Computed values

r²SCAN+rVV10 with HSE06 band edges gives PdSe₂(001) (Pbca) on AgGaS₂(101) (I4̄2d) a ΔEv (film relative to the substrate) of 0.83 eV.
r²SCAN+rVV10 with HSE06 band edges predicts that SrWO₄(112) (I4₁/a) on SrCl₂(110) (Fm3̄m) has a ΔEv (film relative to the substrate) of -0.96 eV and a ΔEc (film relative to the substrate) of -1.66 eV.
r²SCAN+rVV10 with HSE06 band edges predicts that MgSiAs₂(110) (I4̄2d) on CdSiAs₂(110) (I4̄2d) (remark: not checked against measurements) has a ΔEv (film relative to the substrate) of -0.40 eV and a ΔEc (film relative to the substrate) of -0.09 eV.
r²SCAN+rVV10 with HSE06 band edges predicts that Te₄O₉(0001) (R3̄) on BN(111)B (F4̄3m) has a ΔEv (film relative to the substrate) of -0.12 eV and a ΔEc (film relative to the substrate) of -2.29 eV.
r²SCAN+rVV10 with HSE06 band edges gives RbO(011) (Immm) on Mg₂Ge(110) (Fm3̄m) a ΔEv (film relative to the substrate) of -0.24 eV and a ΔEc (film relative to the substrate) of 2.84 eV.
HSE06 hybrid DFT gives P-4m2 AlInAs2(112) [zincblende (110)] on F-43m CdSe(110), fit 2 (remark: not checked against measurements) a ΔEv (film relative to the substrate) of 0.66 eV and a ΔEc (film relative to the substrate) of 0.69 eV.
r²SCAN+rVV10 with HSE06 band edges gives SrS(100) (Fm3̄m) on Ba₃As₂O₈(0001) (R3̄m) a ΔEv (film relative to the substrate) of 2.18 eV and a ΔEc (film relative to the substrate) of -0.67 eV.
HSE06 hybrid DFT gives F-43m SiGe(110) on P-4m2 AlInP2(100) [zincblende (110)] (remark: not checked against measurements) a ΔEv (film relative to the substrate) of 0.98 eV and a ΔEc (film relative to the substrate) of -0.18 eV.
r²SCAN+rVV10 with HSE06 band edges gives NiO(100) (Fm3̄m) on ZnAl₂Te₄(100) (I4̄) a ΔEv (film relative to the substrate) of 0.31 eV and a ΔEc (film relative to the substrate) of 2.74 eV.
r²SCAN+rVV10 with HSE06 band edges predicts that SnSe(100) (Pnma) on Cu₂ZnSiTe₄(103) (I4̄2m) has a ΔEv (film relative to the substrate) of -0.18 eV and a ΔEc (film relative to the substrate) of -0.08 eV.
r²SCAN+rVV10 predicts that AlInAs₂(001) (P4̄m2) [zincblende (100)] on GaAs(100) (F4̄3m), coincidence cell 2 (remark: not checked against measurements) has a ΔEv (film relative to the substrate) of -0.17 eV and a ΔEc (film relative to the substrate) of 0.04 eV.
r²SCAN+rVV10 with dielectric-dependent hybrid r²SCAN band edges predicts that CuAlTe₂(001) (I4̄2d) on ZnTe(100) (F4̄3m), coincidence cell 2 (remark: not checked against measurements) has a ΔEv (film relative to the substrate) of 0.37 eV and a ΔEc (film relative to the substrate) of 0.30 eV.